DFT results

Calculations on the gas-phase reaction CH3Br → CH3 + Br with ωB97M(2)//PBE0-D3(BJ) yield a BDE_298 of 293.0 kJ/mol. With r2SCAN, we obtain for Ba on C's site in 4H-SiC (space group P63mc) (on the 2b site with 4 Si neighbours at a mean 1.88 Å) (remark: the spin is unsure) a number of unpaired spins in charge state +5 of 1, a number of unpaired spins in charge state +3 of 1, a number of unpaired spins in charge state +2 of 2, a number of unpaired spins in charge state 0 of 2, a number of unpaired spins in charge state -1 of 1 and a number of unpaired spins in charge state -2 of 0.0. Calculations on an In atom (bonded to 5 O at 2.03 to 2.18 Å) in amorphous indium gallium zinc oxide with an atomic ratio of In:Ga:Zn = 5:1:6 (defect-free, melt-quenched sample 4) with LAK on r²SCAN geometries (remark: such values missed their lab check, which had only other elements; a learned potential made the glass) yield a QCC C_Q for In-115 of 113 MHz. Calculations on the gas-phase dissociative ionization e⁻ + HNEtMe → NHEt + CH3⁺ + 2 e⁻ (parent molecule: ethylmethylamine) with ωB97M-V//ωB97X-D3(BJ) yield an E_th (thermochemical, 0 K) of 13.16 eV. Calculations on Ir(OH)(g) + e⁻ → Ir(g) + OH⁻(g) with ωB97M-V//ωB97X-D3(BJ) (remark: not checked against measurements) yield an E_th (thermochemical, 0 K) of 1.65 eV. Calculations on one HCl molecule in hydrogen-free silicon oxycarbide glass with 9 atomic percent carbon (simulated as Si₄₂C₁₀O₆₄) (at the minimum-energy site of one simulation cell, centre 3.16 Å from the closest atom of the guest-free glass, closest contact H···O = 1.96 Å) with PBE0-D3(BJ) on r²SCAN+rVV10 geometries (remark: not checked against measurements; the glass is a bond-switching model; for the intact gas, which may also react with the glass) yield an E(host + dissolved gas) − E(host) − E(free gas) of -0.43 eV. Calculations on the gas-phase reaction Si(CH3)3(OCH(CH2N(CH3)2)(CH3)) → CH3N(CH3)CH2C(CH3)O + SiH(CH3)3 with ωB97M(2)//PBE0-D3(BJ) (remark: not checked against measurements) yield a heat of reaction, ΔH, at 298 K of 159.4 kJ/mol. With HSE06 on r²SCAN geometries, we obtain for an O atom (bonded to 3 Ga at 1.84 to 1.94 Å) in amorphous Ga₂O₃ (a-Ga₂O₃) (defect-free, melt-quenched sample 2) (remark: such values missed their lab check; a learned potential made the glass) a C_Q (e²qQ/h) of ¹⁷O of 5.53 MHz.